Simulation summary

## near-interface oxygen vacancy at SiO2/4H-SiC(1-100), 2-coordinated site (all Si) in amorphous SiO2, 5.5 Å away from interface 2
HISS results
remark: one site in one model; the same calculation in HSE06 missed its lab check
transition level above valence band of 4H-SiC (+2/0): 0.83 eV